DFT results

At the HSE06 ΔSCF on r2SCAN+rVV10 geometries level, a Cl atom (bonded to W; accepting an H bond from O; one of 2 alike) of intact adsorbed WCl6 on OH-terminated m-HfO2(-111) (terminal OH: 2.3 nm⁻², bridging OH: 2.3 nm⁻²) (at a coverage of 0.76/nm²) (remark: its lab check passed, but had no case like this; at best metastable, as a reacted form is lower; a bond of the surface opens; less sure, as electrons probably drifted into a level that the hole pulls down) shows a core-level Cl 2p3/2 binding energy (from the vacuum level of the adsorbate-free surface, calibrated to one measured line) of 204.23 eV.